diamond (carbon), substitutional Hf dopant; r2SCAN meta-GGA; distance from the Hf atom to its nearest neighbour, C (charge +1): 1.88 Å; displacement of the Hf atom from the lattice site (charge +1): 0.42 Å; distance from the Hf atom to its nearest neighbour, C (charge 0): 1.87 Å; displacement of the Hf atom from the lattice site (charge 0): 0.45 Å; distance from the Hf atom to its nearest neighbour, C (charge -1): 1.89 Å; displacement of the Hf atom from the lattice site (charge -1): 0.07 Å
non-crystalline Si3N4 with 4.3 surface NH2 and 4.3 surface NH per square nanometer, reaction N-H* + Hf(NMe2)4 → N-Hf(NMe2)3* + HNMe2 (Hf(NMe2)4 = tetrakis(dimethylamido)hafnium) at a full inhibitor layer of butanal (bound by butanal → C4H8O*; 0.9 per nm²), 1.16 nm² supercell, gas pressure 10 Pa; transition-state theory on rev-vdW-DF2//r2SCAN+rVV10 (remark: not checked against measurements; its edge-sharing tetrahedra may be unusually reactive; one patch of a glass that a learned potential made; the slab has a lower form; with estimated vibrations); log10 of the net rate per site in s⁻¹, ignoring competing reactions (150 °C): -0.5; log10 of the net rate per site in s⁻¹, ignoring competing reactions (250 °C): -1.9; log10 of the net rate per site in s⁻¹, ignoring competing reactions (350 °C): -2.7